Computed values

monoclinic CuZnCoF$_{6}$ (C2/c) by r2SCAN+U → band-gap shift per unit pressure -29.8 meV/GPa, computed dE_g/d ln V 2.57 eV, computed direct band gap deformation potential ∂E$_{g}$,dir/∂ln V 2.58 eV, volume dependence of the magnetic moment, ∂ln m/∂ln V 0.04, hydrostatic bulk modulus 86.3 GPa
monoclinic K$_{4}$Ti$_{4}$OI$_{12}$ (Cm) by hybrid DFT (HSE06) → computed bandgap 1.8 eV